With GGA-PBE, we obtain for HfGeSi2O8 (I-4m2) a calculated band gap of 1.33 eV.
Calculations on GaIn₂P₃ (No. 156) with GGA-PBEsol yield a calculated band gap of 0.37 eV.
Calculations on GeN₈Si₃Zn₄ (No. 81) with PBE0@PBE yield a calculated band gap of 5.13 eV.
Calculations on 15R-SZn (No. 160) with revTPSS yield a calculated band gap of 2.18 eV. In experiments on SZn (β, F-43m), the band gap is 3.6 eV (0 K).